Simulation summary

Compound & Space group & Case & Method & Remark & Result \\
\hline
hcp Hf & P6_3/mmc & neutral interstitial H (H_i), 36-atom simulation cell & GGA-PBE & - & mean density of states in a window of roughly ±0.4 eV centred on E_F 0.909 states/eV per atom \\
SnGe & R-3m & - & PBE+D3(BJ) & - & mean density of states in a window of roughly ±0.4 eV centred on E_F 0.074 states/eV per atom \\
Ag2CuSn & P2_1/m & Pb at the Ag position (Pb_Ag) (11-fold site), with 12.5% lead and -1.2% equibiaxial strain parallel to (001) in the ordered crystal's frame & optB88-vdW & - & mean density of states in a window of roughly ±0.4 eV centred on E_F 0.302 states/eV per atom \\
NbMoCN & P3m1 & P at the C position (P_C), 1/9 substitution & optB88-vdW & - & mean density of states in a window of roughly ±0.4 eV centred on E_F 0.319 states/eV per atom \\
Ta & Im-3m & substitutional Zr (Zr_Ta), 1/32 substitution & r2SCAN+rVV10 & - & mean density of states in a window of roughly ±0.4 eV centred on E_F 1.249 states/eV per atom \\
FeCo2Ni & P4/mmm & - & GGA-PBEsol & - & mean density of states in a window of roughly ±0.4 eV centred on E_F 0.982 states/eV per atom; spin polarisation in the vicinity of the Fermi level -42.24 %; max. atomic spin moment m_s 2.585 Bohr magnetons \\
MoSi4C5 & P3m1 & As at the C position (As_C) (site 3 of 5), 1/20 substitution & r²SCAN & - & mean density of states in a window of roughly ±0.4 eV centred on E_F 0.161 states/eV per atom \\
TiVC2 & R-3m & neutral V vacancy, 28-atom cell & r²SCAN & - & mean density of states in a window of roughly ±0.4 eV centred on E_F 0.307 states/eV per atom \\
NbMoS2Se2 & P-6m2 & neutral S vacancy (V_S), 24-atom simulation cell & rev-vdW-DF2 & - & mean density of states in a window of roughly ±0.4 eV centred on E_F 0.307 states/eV per atom \\
B1 YBi & - & - & GGA-PBE & - & mean density of states in a window of roughly ±0.4 eV centred on E_F 0.163 states/eV per atom \\
ordered Ba0.1Sr0.1Ca0.8 & P4/m & neutral interstitial H (H_i), 30-atom simulation cell & r²SCAN & - & mean density of states in a window of roughly ±0.4 eV centred on E_F 1.094 states/eV per atom \\
FeCo2 & P-3m1 & Pt at the Fe position (Pt_Fe), 25% Pt-doped & GGA-PBEsol & - & mean density of states in a window of roughly ±0.4 eV centred on E_F 1.095 states/eV per atom; spin polarisation in the vicinity of the Fermi level -49.14 %; total magnetic moment per cell 20.95 Bohr magnetons; max. atomic spin moment m_s 2.425 Bohr magnetons \\
Ti3CN2 & P-3m1 & neutral C vacancy (V_C), 48-atom simulation cell & GGA-PBEsol & - & mean density of states in a window of roughly ±0.4 eV centred on E_F 0.359 states/eV per atom \\
CrW3C2N2 & Fmm2 & neutral W vacancy (V_W) (next to 4 C and 2 N), -2.4% biaxial strain in the (001) plane of the ordered structure, 24-atom supercell & GGA-PBEsol & - & mean density of states in a window of roughly ±0.4 eV centred on E_F 0.323 states/eV per atom; spin polarisation in the vicinity of the Fermi level -0.58 %; total magnetic moment per cell 0.960 Bohr magnetons; max. atomic spin moment m_s 0.666 Bohr magnetons \\
AuInO2 & R-3m & N at the O position (N_O), 7.14% N-doped & r²SCAN & - & mean density of states in a window of roughly ±0.4 eV centred on E_F 0.258 states/eV per atom \\
Ti2Sn2Te3SSe4 & - & two-dimensional crystal & GGA-PBE & doubtful: the cells may differ in a second way, such as a distortion that only some of them made, so their differences needn't come from the stated change & mean density of states in a window of roughly ±0.4 eV centred on E_F 0.284 states/eV per atom \\
RhIr3O8 & Cmmm & - & GGA-PBEsol & - & mean density of states in a window of roughly ±0.4 eV centred on E_F 0.480 states/eV per atom \\
ordered Ta0.8Nb0.2C & C2/m & B at the C position (B_C) (next to 6 Ta), 1/15 substitution & GGA-PBE & - & mean density of states in a window of roughly ±0.4 eV centred on E_F 0.327 states/eV per atom \\
Mo5As4 & I4/m & neutral As vacancy (V_As), 27-atom simulation cell & GGA-PBEsol & - & mean density of states in a window of roughly ±0.4 eV centred on E_F 0.582 states/eV per atom \\
PbSiGe2 & R3m & - & GGA-PBEsol & - & mean density of states in a window of roughly ±0.4 eV centred on E_F 0.179 states/eV per atom \\
epsilon-TiO & - & Pb at the Ti position (Pb_Ti) (6-fold site), 16.7% Pb-doped & GFN1-xTB (tight binding) & - & mean density of states in a window of roughly ±0.4 eV centred on E_F 1.398 states/eV per atom \\
WMo3S4Te4 & Pm & - & optB88-vdW & doubtful: the average over energy may be far from the value at the Fermi level itself, and can even change the other way & mean density of states in a window of roughly ±0.4 eV centred on E_F 0.359 states/eV per atom \\
Cu3Al4 & C2/m & B at the Al position (B_Al) (next to 5 Al and 7 Cu), 1/20 substitution & GGA-PBE & - & mean density of states in a window of roughly ±0.4 eV centred on E_F 0.325 states/eV per atom \\
Ti6CN5 & Cmmm & neutral interstitial B (B_i), 24-atom simulation cell & GGA-PBE & - & mean density of states in a window of roughly ±0.4 eV centred on E_F 0.393 states/eV per atom \\
ε-Cu3Sn & Pmmn & - & PW91 & - & mean density of states in a window of roughly ±0.4 eV centred on E_F 0.256 states/eV per atom \\
HfWCN & P3m1 & - & GGA-PBE & - & mean density of states in a window of roughly ±0.4 eV centred on E_F 0.372 states/eV per atom \\
V2Mo8Ge3Si3 & C2 & neutral Mo vacancy (Vac_Mo) (13-fold site), 32-atom simulation cell & r²SCAN & - & mean density of states in a window of roughly ±0.4 eV centred on E_F 0.614 states/eV per atom \\
NbSiC2 & P6_3mc & neutral antisite C on the Si sublattice (C_Si), 32-atom simulation cell & TPSS & - & mean density of states in a window of roughly ±0.4 eV centred on E_F 0.335 states/eV per atom \\
Ru3Al2Si & P-3m1 & - & GGA-PBEsol & - & mean density of states in a window of roughly ±0.4 eV centred on E_F 0.506 states/eV per atom; arithmetic mean of the Voigt and Reuss shear moduli 126.8 GPa; Young's modulus (Voigt–Reuss–Hill average) 324.0 GPa; ω_max(Γ) of the simulation cell 359.4 1/cm; ħω_p (directional average) 6.013 eV; intraband plasma frequency ω_p (E ∥ ab) 6.271 eV \\
BaPtSb & P-6m2 & - & r²SCAN & doubtful & mean density of states in a window of roughly ±0.4 eV centred on E_F 0.518 states/eV per atom \\
Ta2Nb3N5 & P-6m2 & neutral Nb vacancy (site 2 of 2), 40-atom cell & GGA-PBE & - & mean density of states in a window of roughly ±0.4 eV centred on E_F 0.228 states/eV per atom \\
SbNbS4 & P3m1 & - & r2SCAN+rVV10 & - & mean density of states in a window of roughly ±0.4 eV centred on E_F 0.517 states/eV per atom \\